{"formula": "nitrogen substituting for oxygen in amorphous indium gallium zinc oxide (In:Ga:Zn = 1:1:4)", "case": "O site with nearest neighbors before doping at 1.87, 1.92, 1.93 Å (Zn) and 2.24 Å (In), EC − EF = 0, energies referred to ½N2 and ½O2", "xc": "r²SCAN", "remark": "a learned potential made the glass; not checked against measurements, and a related check on crystals missed; one site in one model", "formation energy of the defect in the +1 charge state [eV]": 5.31}
{"formula": "Ru(0001) with adsorbed CH2CHCHCH", "xc": "optB88-vdW//rev-vdW-DF2", "remark": "the same calculation in rev-vdW-DF2 missed its lab check", "formation energy referenced to gas-phase CH4 and H2 [eV]": 2.72}
{"formula": "Mo(321) with adsorbed CH3CC", "xc": "rev-vdW-DF2", "remark": "this method missed its lab check", "formation energy referenced to gas-phase CH4 and H2 [eV]": 1.54}
{"formula": "CH3CH(CH)NC(CH3)O adsorbed on Co(0001)", "xc": "optB88-vdW//rev-vdW-DF2", "remark": "the same calculation in rev-vdW-DF2 missed its lab check", "ΔEf [CH4(g)/NH3(g)/H2O(g)/H2(g) reference] [eV]": 4.11}
{"formula": "Al(CH3)2 adsorbed on the CH-precovered (6.4 nm⁻²), Al/Ni-terminated NiAl(110) surface", "case": "in-plane cell area 0.94 nm²", "xc": "r2SCAN+rVV10//rev-vdW-DF2", "remark": "the same calculation in rev-vdW-DF2 missed its lab check on clean surfaces; the layer has a lower arrangement that the search missed", "formation energy w.r.t. Al(s) + CH4(g) + H2(g) [eV]": -0.04, "weakening of adsorption relative to the clean surface (positive if weaker) [eV]": -0.22}
{"formula": "homoepitaxial Ir adatom on fcc Ir(331)", "case": "bigger slab supercell, 180 atomic sites, without reconstruction", "xc": "RPBE", "remark": "not checked against measurements", "energy of formation relative to the bulk [eV]": 0.74}
{"formula": "Ni(111) with adsorbed CH2C", "xc": "optB88-vdW//rev-vdW-DF2", "remark": "the same calculation in rev-vdW-DF2 missed its lab check", "formation energy referenced to gas-phase CH4 and H2 [eV]": 2.04}
{"formula": "an interstitial O2 molecule in amorphous In-Ga-Zn oxide (In:Ga:Zn = 1:3:6)", "case": "at a site beside a void where it rests at charge 0 as a triplet O2 molecule, with O bonded to no metal, and O bonded to no metal, Fermi level at the conduction band minimum, against O2 gas", "xc": "HSE06 (relaxed in HSE06)", "remark": "a learned potential made the glass; not checked against measurements, and a related check on crystals missed; without dispersion; one site in one model; includes a lasting rearrangement of the glass", "formation energy of the defect in the -2 charge state [eV]": -1.43}
{"formula": "CH3CCHC(CH3)O/RhAl(110) with mixed Al/Rh termination", "xc": "optB88-vdW//rev-vdW-DF2", "remark": "the same calculation in rev-vdW-DF2 missed its lab check", "formation energy relative to CH4(g), H2O(g) and H2(g) [eV]": 4.40}
{"formula": "F_O in a-InGaZnO4 (cooling rate 3 K/ps)", "case": "fourfold-coordinated O site, originally 1.85 Å from Ga, 1.96 Å from Zn, 2.16 and 2.38 Å from two In, Fermi level at the bottom of the conduction band, ½F2 and ½O2 as references", "xc": "DD-PBE0", "remark": "a learned potential made the glass; not checked against measurements; one site in one model", "formation energy of the defect in the +1 charge state [eV]": 0.35}
{"formula": "oxygen vacancy near the a-Al2O3/a-InGaZn4O7 interface", "case": "mixed Al/Zn coordination (2 Al, 2 Zn), 0.1 Å inside a-Al2O3 from interface 1, EF at the top of the a-InGaZn4O7 valence band, μ set by molecular O2", "xc": "HSE06", "remark": "one site in one model; not checked against measurements", "formation energy, charge state +1 [eV]": 2.75}
{"formula": "one added water molecule (whole or as two hydroxyls) in amorphous In-Zn oxide (In:Zn = 1:1)", "case": "at a site beside a void where it rests at charge 0 as two hydroxyls, with O bonded to Zn at 1.95 Å, Zn at 2.12 Å, In at 2.15 Å, and O bonded to Zn at 2.01 Å, Zn at 2.14 Å, Zn at 2.23 Å, Fermi level at the conduction band minimum, against water vapour", "xc": "HSE06", "remark": "a learned potential made the glass; not checked against measurements, and a related check on crystals missed; without dispersion; one site in one model; includes a lasting rearrangement of the glass", "formation energy of the defect in the 0 charge state [eV]": -0.61}